Within PET-OMat-S (machine-learned potential), MoTa2Ge2Si4 (C2) (at 6 GPa) is found to have a cell volume per atom of 14 A^3/atom.

Within PBEsol, CoRuV6 (Pm-3) (-1% axial strain in the [001] direction) is found to have a cell volume per atom of 13 A^3/atom.

Rh3MnHf4 (P4/mmm) (+0.8% axial strain in the [110] direction) was studied in HSE06, where its cell volume per atom equals 17 A^3/atom.

BaZnS2O8 (P-3) was studied in HSE06, where its cell volume per atom equals 14 A^3/atom.